Within r2SCAN, intermetallic WCoNi₂ (No. 139) is found to have a formation enthalpy of 0.03 eV/atom.

Within r2SCAN, Ge1 N1 Ni7 (No. 51) is found to have a formation enthalpy of -0.02 eV/atom.

Sc2WO6 (P-31m) was studied in r2SCAN, where its formation enthalpy equals -3.10 eV/atom.

Within r2SCAN+rVV10, Cu1 Li1 Ni1 Sb2 Zn1 (No. 24) is found to have a formation enthalpy of -0.26 eV/atom.

Within r2SCAN+rVV10, Al1 O3 Sb1 (No. 182) is found to have a formation enthalpy of -2.41 eV/atom.

lanthanum aluminum oxide (La₁₁Al₁₂O₃₅) (No. 38) was studied in r2SCAN, where its formation enthalpy equals -3.50 eV/atom.

ZrSi2-type HfSi₂ was studied in OFR2, where its formation enthalpy equals -0.54 eV/atom.

manganese boride (MnB₄) (No. 58) was studied in r2SCAN, where its formation enthalpy equals -0.23 eV/atom.

Within r2SCAN+rVV10, Bi1 C1 La3 (No. 127) (no spin) is found to have a formation enthalpy of -0.66 eV/atom.

KPb6TcS24 (Pm) was studied in r2SCAN+rVV10, where its formation enthalpy equals -0.23 eV/atom.

Within r2SCANh, Cu1 O48 Re1 Sr23 W7 (No. 1) is found to have a formation enthalpy of -2.87 eV/atom.

Within r2SCAN+rVV10, MgInAlSnSb4 (P222) is found to have a formation enthalpy of -0.19 eV/atom.

Within r2SCAN+rVV10, Bi4 Cu4 O4 S5 (No. 123) is found to have a formation enthalpy of -0.72 eV/atom.

Within r2SCAN, hafnium indium nitride (Hf₃InN) (No. 221) is found to have a formation enthalpy of -0.80 eV/atom.

titanium technetium oxide (Ti₄TcO₁₀) (No. 88) was studied in r2SCAN, where its formation enthalpy equals -2.96 eV/atom.

zinc vanadium oxide (Zn₃V₂O₈) (No. 2) was studied in r2SCAN, where its formation enthalpy equals -2.13 eV/atom.

As1 B16 O48 Rh15 (No. 148) was studied in B3LYP, where its formation enthalpy equals -1.84 eV/atom.

thallium barium rhenium oxide (TlBa₂ReO₆) (No. 148) was studied in r2SCAN, where its formation enthalpy equals -2.24 eV/atom.

Within r2SCAN, copper protactinium oxide (Cu₃Pa₇O₁₉) (No. 176) is found to have a formation enthalpy of -3.29 eV/atom.

Within r2SCAN, Al6 F27 Rb1 Si2 (No. 187) is found to have a formation enthalpy of -3.68 eV/atom.

Within r2SCAN, Cl1 Ga1 Te1 (No. 58) is found to have a formation enthalpy of -0.86 eV/atom.

Within r2SCAN, hafnium zirconium nitride (Hf₂Zr₅N₈) (No. 166) is found to have a formation enthalpy of -1.83 eV/atom.

niobium ruthenium tungsten sulfide (NbRuW₁₇S₃₅) (No. 156) was studied in r2SCAN+rVV10, where its formation enthalpy equals -0.85 eV/atom.

Cs1 Hf5 S12 Sc17 Se24 (No. 1) was studied in r2SCAN+rVV10, where its formation enthalpy equals -1.92 eV/atom.

Measurements on Mg2V2O7 (phase not stated) find a formation enthalpy of -2836 kJ/mol (298 K). Within r2SCAN, magnesium vanadium oxide (Mg₂V₂O₇) (No. 12) is found to have a formation enthalpy of -2.77 eV/atom.

C2 Cd3 O6 (No. 167) was studied in HSE06, where its formation enthalpy equals -1.12 eV/atom.

Within r2SCAN, CuAl2-type FeSn₂ is found to have a formation enthalpy of 0.13 eV/atom.

zirconium titanium oxide (ZrTi₂O₆) (No. 1) was studied in HSE06, where its formation enthalpy equals -3.29 eV/atom.

Within r2SCAN, Rb4Co2W2N7 (P-1) is found to have a formation enthalpy of -0.39 eV/atom.

Within r2SCAN, C15 Cs1 Nb30 O6 (No. 12) is found to have a formation enthalpy of -0.95 eV/atom.

Within HSE06, calcium beryllium selenide (CaBe₁₅Se₁₆) (No. 164) is found to have a formation enthalpy of -0.47 eV/atom.

intermetallic MgPt₂ (No. 164) was studied in r2SCAN+rVV10, where its formation enthalpy equals -0.50 eV/atom.